First-principles data

- amorphous InGaZnO4 (a-InGaZnO4), Ga atom (bonded to 5 O; 3.35 Å from the defect) at an O vacancy (charge +2; the missing O was bonded to 2 In and 2 Zn; nearest metals Zn at 2.1 Å, In at 2.3 Å, In at 2.4 Å, Zn at 2.6 Å and Ga at 3.2 Å): HSE06 on r2SCAN geometries (remark: such values missed their lab check; a learned potential made the glass) ⁷¹Ga quadrupolar coupling constant C_Q -15.8 MHz